- ZrW6B7 (P-1), close pair: r2SCAN closest separation of the Zr atom pair 2.838 angstrom
- ZrV9Mo2Si4 (P1), far pair: r2SCAN closest separation of the Zr atom pair 4.351 angstrom
- Ba7ZrCa4Au4 (Imm2), far pair: r2SCAN closest separation of the Zr atom pair 5.225 angstrom